According to mTASK, monoclinic Cu2Al2SSe3 (C2, No. 5) has a harmonic average of the effective mass of holes over crystal directions of 0.837 m0.
At the LDA level, rhombohedral Ba4N2HI (R-3m, No. 166) shows a harmonic average of the effective mass of holes over crystal directions of 1.011 m0.
According to SCAN+rVV10, tetragonal Cs2SI4 (I4/mmm, No. 139) (remark: doubtful) has a harmonic average of the effective mass of holes over crystal directions of 4.816 m0.
At the rVV10 level, monoclinic AlBiSe3 (C2/m, No. 12) (remark: doubtful) shows a harmonic average of the effective mass of holes over crystal directions of 0.927 m0.
At the r²SCAN+rVV10 level, monoclinic ordered Sn0.75Ge0.25Se2 (P2/m, No. 10) (remark: doubtful) shows a harmonic average of the effective mass of holes over crystal directions of 0.429 m0.
According to rev-vdW-DF2, cubic Ba2CrNbO6 (Fm-3m, No. 225) (remark: not the ground state) has a harmonic average of the effective mass of holes over crystal directions of 2.911 m0 and a maximum atom-resolved spin moment of 2.655 Bohr magnetons.
At the PBEsol+U level, tetragonal CaBeSi2N4 (I-4, No. 82) shows a harmonic average of the effective mass of holes over crystal directions of 4.048 m0.
At the vdW-DF-C09 level, orthorhombic RbCaAuS2 (Cmme, No. 67) (remark: doubtful: it relaxed to a cell whose proportions differ from the given one's by over 8%) shows a harmonic average of the effective mass of holes over crystal directions of 1.111 m0.